r²SCAN run on Ga2AlPAs2 (P3m1), (11-20) in-plane biaxial strain of +1.5% finished: strain normal to the (11-20) plane = -0.747 %
LDA run on SrBi2TiO6 (R32) finished: mean electron effective mass = 0.84 electron masses
SCAN run on CdSn2Se2Te (C2), C2 order with 50% unlike pairs finished: density of states within about 0.4 eV of the Fermi level = 0.125 states/eV per atom
vdW-DF-cx run on hcp Ag (remark: without LO-TO splitting) finished: highest zone-center phonon frequency = 185 cm⁻¹